PBE+D3(BJ) gives orthorhombic tridymite (silicon(IV) oxide) in C222_1 (under biaxial strain of +2% in the (001) plane, other dimensions fixed) an energy relative to the unstrained cell of 2.669 meV/atom and a mean in-plane stress, positive in tension of 1.532 GPa.
MACE-MPA-0 (machine-learned potential) gives Ni10Zn3Si3 in Amm2 (under biaxial strain of +1.5% in the (010) plane, other dimensions fixed) an energy relative to the unstrained cell of 5.226 meV/atom and a mean in-plane stress, positive in tension of 4.703 GPa.
PET-OMat-S+D3(BJ) (machine-learned potential) predicts that ordered WS0.5Se1.5 in C2/m (+3% [010]/[100] shear strain) has an energy relative to the unstrained cell of 0.916 meV/atom and a shear stress of 0.491 GPa.
rigid-ion Morse (force field) gives rutile tin(IV) oxide in P4_2/mnm (ε_[100] = +0.75%, uniaxial) an energy relative to the unstrained cell of 0.381 meV/atom and a uniaxial stress, positive in tension of 1.356 GPa.
GGA-PBEsol gives In3Ga2AlP6 in P3m1 (+1.2% biaxial strain in the (0001) plane) an energy relative to the unstrained cell of 3.042 meV/atom and a mean in-plane stress, positive in tension of 1.840 GPa.
PET-OMat-S (machine-learned potential) gives titanium monoaluminide (TiAl) in P-6m2 (biaxially strained by +1% in the (0001) plane) an energy relative to the unstrained cell of 2.021 meV/atom and a mean in-plane stress, positive in tension of 1.828 GPa.
SevenNet-0 (machine-learned potential) predicts that Ga3N2As in Imm2 (+4.5% [100]/[010] shear strain) has an energy relative to the unstrained cell of 1.987 meV/atom and a shear stress of 0.916 GPa.
MACE-MPA-0 (machine-learned potential) predicts that HfZr2TiO8 in C222 (ε_[100] = -1%, uniaxial) has an energy relative to the unstrained cell of 0.553 meV/atom and a uniaxial stress, positive in tension of -1.266 GPa.
PBEsol+D3(BJ) gives CsPbCl2Br perovskite in P4/mmm (biaxially strained by -2.4% in the (100) plane) an energy relative to the unstrained cell of 10.03 meV/atom and a mean in-plane stress, positive in tension of -1.915 GPa.
r²SCAN predicts that SnSi3C2Ge2 in Cm (+1% biaxial strain in the (001) plane) has an energy relative to the unstrained cell of 2.232 meV/atom and a mean in-plane stress, positive in tension of 2.303 GPa.
PBE+D3(BJ) gives WMoSe3Te in P3m1 (ε_[1-100] = -3%, uniaxial) an energy relative to the unstrained cell of 10.83 meV/atom and a uniaxial stress, positive in tension of -5.600 GPa.
SevenNet-0 (machine-learned potential) gives LaBiAl2O6 in I-42m (ε_[001] = -0.5%, uniaxial) an energy relative to the unstrained cell of 0.175 meV/atom and a uniaxial stress, positive in tension of -1.032 GPa.
MACE-MPA-0 (machine-learned potential) predicts that a two-dimensional structure of hafnium(IV) selenide (HfSe2) (ΔL/L0 = +2.4% along the in-plane direction orthogonal to a shortest lattice vector, other dimensions clamped) has an energy relative to the unstrained cell of 4.675 meV/atom and a uniaxial stress, positive in tension of 1.464 N/m.
GGA-PBE predicts that HfZrTi2O8 in C222 (biaxially strained by -2% in the (100) plane) has an energy relative to the unstrained cell of 6.658 meV/atom and a mean in-plane stress, positive in tension of -3.935 GPa.
PET-OMAD-S (machine-learned potential) gives Cu6ZnGe in P-6m2 (under biaxial strain of +1.6% in the (0001) plane, other dimensions fixed) an energy relative to the unstrained cell of 5.651 meV/atom and a mean in-plane stress, positive in tension of 4.548 GPa.
PET-OMat-S (machine-learned potential) predicts that B2 cobalt monoaluminide (biaxially strained by +2% in the (001) plane) has an energy relative to the unstrained cell of 7.527 meV/atom and a mean in-plane stress, positive in tension of 5.280 GPa.
PET-OMAD-S (machine-learned potential) gives MoGeSi in I4mm (-1.5% biaxial strain in the (001) plane) an energy relative to the unstrained cell of 8.359 meV/atom and a mean in-plane stress, positive in tension of -6.498 GPa.
rigid-ion Morse (force field) gives zinc chromite (ZnCr2O4) in I4_1/amd (biaxially strained by +2.25% in the (001) plane) (remark: doubtful) an energy relative to the unstrained cell of 7.771 meV/atom and a mean in-plane stress, positive in tension of 5.184 GPa.
PW91 gives CuAu-I-type GaAs0.5Sb0.5 (ε_[001] = +1%, uniaxial) an energy relative to the unstrained cell of 0.539 meV/atom and a uniaxial stress, positive in tension of 0.636 GPa.
PET-OMat-S (machine-learned potential) gives ordered W0.75Mo0.25O3 in P4mm (biaxially strained by -1.6% in the (001) plane) an energy relative to the unstrained cell of 10.33 meV/atom and a mean in-plane stress, positive in tension of -7.207 GPa.
MACE-MPA-0 (machine-learned potential) gives MnRh6Co in P-6m2 (ε_[1-100] = -3.6%, uniaxial) an energy relative to the unstrained cell of 19.29 meV/atom and a uniaxial stress, positive in tension of -12.80 GPa.
PET-MAD-S 1.6 (machine-learned potential) gives CoWP in Pnma (+2.4% shear strain between [010] and [001]) an energy relative to the unstrained cell of 2.031 meV/atom and a shear stress of 2.283 GPa.
PET-OMat-S (machine-learned potential) predicts that LaBi2O4Cl in P4/mmm (+1.5% shear strain between [110] and [001]) has an energy relative to the unstrained cell of 0.062 meV/atom and a shear stress of 0.071 GPa.
LAK predicts that wurtzite SiGe in P63mc (+1.2% biaxial strain in the (11-20) plane) has an energy relative to the unstrained cell of 3.653 meV/atom and a mean in-plane stress, positive in tension of 2.204 GPa.